{"compound": "rutile TiO2", "system": "nearest-neighbor V(O)–H(i) pair, q = +1, C2v", "method": "HSE06 at r²SCAN's lattice", "remark": "the perfect host has unstable modes in r2SCAN; the H fills the vacancy", "⟨d(H–Ti)⟩ (defect H, 3 neighbors, 78-site cell, 1 k-point) [Å]": 2.115}